First-principles data

## rhombohedral Sn3SeS5 (space group R3)
rVV10 results
elastic stiffness coefficient c13: 17.35 GPa
elastic stiffness coefficient c33: 32.42 GPa
elastic stiffness coefficient c44: 9.86 GPa
Poisson's ratio (Voigt–Reuss–Hill average): 0.266

## monoclinic Ti4MoWAl6 (space group C2/m), +1.6% uniaxial strain along [010]
PET-OMat-S (machine-learned potential) results
remark: without LO-TO splitting
highest Γ-point phonon frequency: 349 cm^-1

## cubic Rb2NaCaF6 (space group Fm-3m), at 6 GPa
optB88-vdW results
lowest zone-centre optic mode frequency (negative when imaginary): -85.75 cm^-1

## monoclinic MgLa2GeO6 (space group C2/m)
DFT (PBEsol) results
G_Hill: 75.05 GPa
Young's modulus (Voigt–Reuss–Hill average): 194.8 GPa
Poisson's ratio (Voigt–Reuss–Hill average): 0.298
polycrystalline P-wave velocity: 6.225 km s⁻¹
polycrystalline transverse sound velocity: 3.342 km s⁻¹

## monoclinic NaLi3Be2S4 (space group Cm)
r2SCAN+D3(BJ) results
⟨ε_∞⟩: 4.136
n_∞ (orientational average): 2.034

## tetragonal CuAgCoBr4 (space group I-4), -1.5% uniaxial strain along [110]
HSE06 hybrid DFT results
volume: 29.3 Å³/atom

## tetragonal SmCu2Ge2 (space group I4/mmm)
DFT (PBEsol) results
remark: not the ground state
net spin moment: 1.14 μB/atom

## monoclinic MoSi3C4 (space group Cm)
HSE06 hybrid DFT results
density of electronic states g(E) within roughly 0.2 eV on either side of the Fermi level: 0.107 states/eV per atom

## orthorhombic TaWMo4 (space group Cmmm), -2% biaxial strain in the (010) plane
DFT (PBEsol) results
computed band gap: 0.00 eV

## monoclinic YSc2In3Se6 (space group C2/m)
r2SCAN meta-GGA results
mass density: 5.203 g/cm³
mean distance to the closest neighbouring atom: 2.863 Å
a-axis length: 6.926 Å
b: 11.98 Å
lattice parameter c: 8.007 Å
β (conventional cell): 106.7 °

## rhombohedral Au2GaSb (space group R-3m)
DFT (PBEsol) results
elastic stiffness coefficient c13: 90.00 GPa
elastic stiffness coefficient c33: 96.33 GPa
elastic stiffness coefficient c44: 37.99 GPa
ħω_p (directional average): 8.883 eV
ω_p (basal plane): 8.377 eV
intraband plasma frequency ω_p (E ∥ c): 9.817 eV

## trigonal CaMg5P4 (space group P-3m1)
DFT (PBEsol) results
volume: 20.2 Å³/atom

## MnFeAl (space group P4/nmm)
DFT-LDA results
remark: doubtful
volume: 10.9 Å³/atom

## cubic HgTe (space group F-43m), +1.2% biaxial strain in the (001) plane
LAK results
strain energy per atom: 1.112 meV atom⁻¹
average of the two in-plane principal stresses (tension taken as positive): 0.398 GPa

## TiPt5 (space group Cmmm)
HSE06 hybrid DFT results
enthalpy of formation: -0.73 eV atom⁻¹

## Na3LiBr4 (space group Pm-3m)
PET-OMAD-S (machine-learned potential) results
remark: doubtful: the cell and its end members may not have kept one structure
mixing enthalpy with respect to Fm-3m NaBr and Fm-3m LiBr: 21.51 meV atom⁻¹

## orthorhombic Sr2Zn3O5 (space group Immm)
r2SCAN meta-GGA results
polycrystalline transverse sound velocity: 3.161 km s⁻¹
elastic-constant Debye temperature T_D: 447.9 K

## GeSi3 (space group Cc), -1.5% uniaxial strain along [100]
r2SCAN meta-GGA results
density of electronic states g(E) within roughly 0.2 eV on either side of the Fermi level: 0.074 states/eV per atom
strain energy per atom: 2.239 meV atom⁻¹
uniaxial stress σ (positive in tension): -2.511 GPa

## trigonal Ge6SSeTe4 (space group P3m1), -3% biaxial strain in the (0001) plane
r2SCAN+rVV10 results
remark: without LO-TO splitting
highest Γ-point phonon frequency: 249 cm^-1

## Nb5Cr (space group Cmmm), -1.2% biaxial strain in the (010) plane
SevenNet-l3i5 (machine-learned potential) results
lowest zone-centre optic mode frequency (negative when imaginary): 97.66 cm^-1

## 1T-TaTe2 (space group P-3m1)
DFT-LDA results
density of electronic states g(E) within roughly 0.2 eV on either side of the Fermi level: 0.583 states/eV per atom
mean Fermi velocity ⟨v_F⟩: 5.361 10⁵ m/s

## tetragonal YAuOSe (space group P4/nmm)
MACE-MPA-0 (machine-learned potential) results
remark: without LO-TO splitting
highest Γ-point phonon frequency: 441 cm^-1

## ScInTe3 (space group Cmc21)
optB88-vdW results
computed direct gap E_g,dir: 0.564 eV

## orthorhombic BSe (space group Fmm2)
rev-vdW-DF2 results
remark: without LO-TO splitting
highest Γ-point phonon frequency: 989 cm^-1

## rhombohedral InGaCdO4 (space group R3m)
PET-MAD-S 1.6 (machine-learned potential) results
lowest zone-centre optic mode frequency (negative when imaginary): 68.81 cm^-1

## tetragonal Mg2RhAu4 (space group I4/mmm)
r2SCAN+rVV10 results
volume: 17.8 Å³/atom

## rhombohedral Pt2Al3 (space group R-3m)
optB88-vdW results
remark: doubtful
density of electronic states g(E) within roughly 0.2 eV on either side of the Fermi level: 0.325 states/eV per atom

## tetragonal K2BeO2 (space group I4/mmm)
MACE-MPA-0 (machine-learned potential) results
elastic stiffness coefficient c44: 5.41 GPa
Poisson's ratio (Voigt–Reuss–Hill average): 0.335
polycrystalline P-wave velocity: 4.698 km s⁻¹
polycrystalline transverse sound velocity: 2.339 km s⁻¹
elastic-constant Debye temperature T_D: 294.6 K

## tetragonal HfTiMnPt (space group P4mm)
HSE03 results
remark: without LO-TO splitting
highest Γ-point phonon frequency: 330 cm^-1

## tetragonal Cu2PS4 (space group I-42m)
r2SCAN meta-GGA results
a-axis length: 5.478 Å
lattice parameter c: 9.046 Å
mass density: 3.502 g/cm³
mean distance to the closest neighbouring atom: 2.120 Å

## orthorhombic AgCNS (space group Pnnm)
HSE06 hybrid DFT results
computed direct gap E_g,dir: 3.415 eV

## orthorhombic Pt3Au6ZnHg2 (space group Cmm2), +2% biaxial strain in the (100) plane
r2SCAN meta-GGA results
density of electronic states g(E) within roughly 0.4 eV on either side of the Fermi level: 0.305 states/eV per atom
strain energy per atom: 3.716 meV atom⁻¹
average of the two in-plane principal stresses (tension taken as positive): 1.708 GPa